First-principles data

Within r2SCAN meta-GGA, Ce3Si6N11 (space group P4bm) is found to have a D_calc of 4.95 g cm⁻³.